Calculated properties

NiMoN2 [P6_3/mmc] by r²SCAN => D_calc 8.05 g cm⁻³, E_coh 5.29 eV per atom, D(EF) 0.073 per eV per atom
orthorhombic germanium monosulfide by r²SCAN+rVV10 => D_calc 4.12 g cm⁻³, decomposition energy ΔEd (compound minus competing phases) 20 meV atom⁻¹, E_coh 3.85 eV per atom [measured: density = 4.24 g/cm³ (orthorhombic), cohesive energy = 715 kJ/mol (heats of formation)]
Mn3FeSi6 [Pcc2], spin polarization neglected by r²SCAN => D_calc 5.37 g cm⁻³, E_coh 4.29 eV per atom, D(EF) 0.832 per eV per atom
AgCo(SeO3)2 [R3] by r²SCAN+U => D_calc 5.37 g cm⁻³, decomposition energy ΔEd (compound minus competing phases) 101 meV atom⁻¹